First-principles data

three-step thermal ALD of Ir on Ir(111) ([Ir(chd)(EtCp)] → HI → H$_2$), doses: 10 Pa for 2 s then 100 Pa for 10 s then 100 Pa for 10 s, with 5 s purges, chd: 1,3-cyclohexadiene | a mean-field microkinetic model on RPBE//rev-vdW-DF2 (worse than guessing on published processes) (remark: this model missed its lab check; the model has no sink for the precursor's carbon, so any that stays limits growth; no growth of Ir; that may be false, as this functional puts deposition too far uphill) | net Ir deposition per ALD cycle at 100 °C 0.00 atoms/nm² | net Ir deposition per ALD cycle at 200 °C 0.00 atoms/nm² | net Ir deposition per ALD cycle at 300 °C 0.00 atoms/nm² | net Ir deposition per ALD cycle at 400 °C 0.00 atoms/nm²